## Sc5InN6 (space group C2/m)
optB88-vdW results
electron effective mass: 0.36 m_0

## vacancy-ordered double perovskite cesium tellurium chloride
PBE+D3(BJ) results
electron effective mass: 0.65 m_0

## arsenic triselenide (space group P21/c), nanosheet, 3-layer slab
PBE+D3(BJ) results
electron effective mass: 0.61 m_0

## Cd2Hg2MgZnTe6 (space group C2)
GLLB-SC results
electron effective mass: 0.07 m_0

## Th2SeS5 (space group Pm)
rVV10 results
remark: doubtful
electron effective mass: 0.52 m_0

## Hf3Zr2S9Se (space group Cm)
rVV10 results
remark: doubtful
electron effective mass: 0.68 m_0

## PbZnSe2 (space group R3m)
DFT-PBE results
electron effective mass: 0.17 m_0

## Sn3SSe5 (space group P31m)
r2SCAN+rVV10 results
electron effective mass: 0.34 m_0

## Ba4Zr2SnPbO12 (space group I4/mmm)
DFT-PBE results
electron effective mass: 0.25 m_0

## ScBiGa2O6 (space group R3)
WC results
remark: doubtful
electron effective mass: 0.68 m_0

## Cd3HgS4 (space group Cm)
DFT (LDA) results
electron effective mass: 0.06 m_0

## CdTeMoO6 (space group P-421m), sheet, 1 layer
TPSS results
electron effective mass: 1.09 m_0

## Al4SnSiO10 (space group Amm2)
DFT-PBEsol results
electron effective mass: 0.54 m_0

## Sc3AlIn2N6 (space group C2/m)
mBJ results
remark: doubtful
electron effective mass: 0.69 m_0

## Mo3WS12 (space group P4)
r2SCAN+D3(BJ) results
electron effective mass: 0.39 m_0

## ScAuGe (space group F-43m)
SCAN results
electron effective mass: 0.67 m_0

## Tl3Cl2I (space group P-6m2)
DFT-PBE results
electron effective mass: 0.27 m_0

## NaLaHfZrO6 (space group Cm)
DFT-PBEsol results
electron effective mass: 1.06 m_0

## barium diselenide (space group C2/c)
DFT-PBE results
electron effective mass: 0.15 m_0

## YScAlInN4 (space group Pmm2)
WC results
electron effective mass: 0.67 m_0

## Pb2SnSTe2 (space group Cm)
DFT-PBE results
electron effective mass: 0.16 m_0

## Li2TaSbO6 (space group R-3)
DFT-PBE results
electron effective mass: 0.63 m_0

## 1T-tin diselenide, nanosheet, 2-layer slab
PBE+D3(BJ) results
electron effective mass: 0.31 m_0

## InGaS2 (space group P63mc)
DFT-r2SCAN results
electron effective mass: 0.19 m_0